Calculated properties

Calculations on SrCa4La3 (Im-3m) with GGA-PBEsol yield a formation energy of 0.12 eV/atom.